According to PBE+D3(BJ), Hf3S5Se in R3 (remark: without LO-TO splitting) has an ω_max(Γ) of 324 1/cm.
According to GGA-PBE, a (010)-oriented surface of indium gallium aluminum phosphide (InGa2AlP4) in Cm (7.9 Å thin film) has an ionization potential (IP) of 5.5 eV.
According to r²SCAN, C incorporated on the N sublattice in In3NAs2 in P3m1 (substituted fraction x = 1/4) has a substitution energy E_sub of 1.7 eV.
According to r²SCAN, In incorporated on the Al sublattice in intermetallic Au4Al in R-3m (substituted fraction x = 1/7) has a density of states within about 0.4 eV of the Fermi energy of 0.285 states/eV per atom.